Calculated properties

When trigonal TiVMoN3 (P3m1, no. 156) is calculated with DFT (PBEsol) (remark: doubtful: it includes the strain energy of another functional's geometry), the formation energy from the elements is -1.38 eV/atom.
When PbCl2-type barium iodide (uniaxial strain ε = +0.75% along [100]) is calculated with PET-OMat-S (machine-learned potential), the E_strained − E_unstrained is 0.139 meV atom⁻¹ and the axial stress under uniaxial loading (tensile positive) is 0.134 GPa.
When a 2D sheet of tin monoxide (SnO) is calculated with DFT-LDA (remark: doubtful: it relaxed to a cell whose proportions differ from the given one's by over 8%), the lowest zone-center optical phonon frequency (negative if imaginary) is 97.07 cm-1.
We ran DFT (PBEsol) on W2Mo5CrN8 (Pm) (-3% uniaxial strain along [010]) and found that its maximum distance from Mo to its first-shell neighbors is 2.202 Å and its mean strain normal to the load axis is 0.701 %.
We ran r2SCAN+D3(BJ)-ATM on rhombohedral Al2NP (R3m, no. 160) and found that its average volume per atom is 14.9 Å^3/atom.
We ran DFT (PBE) on cubic CrAl3 (Pm-3m, no. 221) (with the lattice vectors of CrIr3) and found that its mean nearest-neighbour (NN) spacing is 2.698 Å and its average nearest-neighbor distance at the 12-coordinate Al site is 2.698 Å.
When ReMnAl2Ge2 (P-4m2) is calculated with PET-OMat-S (machine-learned potential) (remark: without LO-TO splitting), the highest phonon wavenumber at q = 0 (without LO–TO splitting) is 355 cm-1.
We ran MACE-MPA-0 (machine-learned potential) on orthorhombic CoMnAs2 (Pmn21, no. 31) (P = 12 GPa) and found that its average volume per atom is 13.0 Å^3/atom.
When trigonal Co7Pd3 (P3m1, no. 156) (uniaxial strain ε = -0.5% along [1-100]) is calculated with DFT (PBE), the net magnetization is 1.31 μB per atom.
When cubic IrSi2 (Fm-3m, no. 225) is calculated with AM05, the DOS within ~0.2 eV of E_F is 0.345 states/eV per atom and the mean magnitude of the group velocity on the Fermi surface is 8.200 10⁵ m/s.
When BiSbSe2Te (R3m) (+1.2% biaxial strain in the (0001) plane) is calculated with DFT-LDA, the average volume per atom is 28.5 Å^3/atom.
When Ruddlesden–Popper Li2SrNb2O7 (Cmcm, no. 63) (ε = -1.5% along [010], all other strain components zero) is calculated with DFT (PBEsol) (remark: doubtful), the orientationally averaged effective hole mass (harmonic average) is 2.583 m₀.
We ran PBE+D3(BJ) on In2SeS (P-3m1) (-1.5% biaxial strain in the (0001) plane) and found that its average volume per atom is 27.3 Å^3/atom.
When tetragonal LiMgCl2 (P4/mmm, no. 123) (P = 10 GPa) is calculated with DFT (PBEsol), the DOS within ~0.2 eV of E_F is 0.428 states/eV per atom, the mean magnitude of the group velocity on the Fermi surface is 4.243 10⁵ m/s, the elastic constant C11 is 156.6 GPa, the elastic constant C12 is 49.19 GPa, the elastic constant C13 is 9.58 GPa and the elastic constant C33 is 136.9 GPa.
When Ga2PAs (P3m1) is calculated with PET-OMAD-S (machine-learned potential), the formation energy from the elements is -0.34 eV/atom.
We ran DFT (PBEsol) on monoclinic Y3Ga2AlN6 (Cm, no. 8) and found that its average volume per atom is 14.1 Å^3/atom.